Simulation summary

Q: What does hybrid DFT (HSE06) give for potassium hexachlorohafnate (K2HfCl6) (Fm-3m)?
A: The calculated electronic band gap is 5.33 eV.

Task: estimate the hybrid DFT (HSE06) result for Cs3Ag3P2 (R-3m).
Answer: calculated electronic band gap 2.09 eV

Q: What does hybrid DFT (HSE06) give for Cs2Ca2BrCl5 (I422)?
A: The calculated electronic band gap is 6.47 eV.

Task: estimate the DD-r2SCANH result for LiBS2O8 (P-4).
Answer: calculated electronic band gap 11.69 eV

Task: estimate the hybrid DFT (HSE06) result for SrPbZr2S6 (Pmc21).
Answer: calculated electronic band gap 1.76 eV

Q: What does hybrid DFT (HSE06) give for NaBeBr3 (C2)?
A: The calculated electronic band gap is 5.84 eV.

Task: estimate the r2SCAN+rVV10 result for MgZr2N2Cl4 (P-3m1).
Answer: calculated electronic band gap 2.15 eV

Q: What does HSEsol give for K2AgTaS4 (Fddd)?
A: The calculated electronic band gap is 3.40 eV.